DFT results

GGA-PBEsol gives WMn2B4 (Immm) (+4.5% biaxial strain in the (010) plane, other dimensions held) a net magnetization of 0.51 Bohr magnetons per atom.